Computed values

Cl₆Li₃Tl (space group C2/m)
functional: the RPA on the volume (on r2SCAN's orbitals)
V0 (RPA): 21.13 A^3/atom

Au₁₇Ca₂ (space group R3̄m)
functional: the RPA on the volume (on r2SCAN's orbitals)
V0 (RPA): 19.22 A^3/atom

Cu₂Li (space group Fd3̄m)
functional: the RPA on the volume (on r2SCAN's orbitals)
V0 (RPA): 13.55 A^3/atom

CuGa2AsTe2 (space group I-4m2)
functional: the RPA on the volume (on r2SCAN's orbitals)
V0 (RPA): 25.63 A^3/atom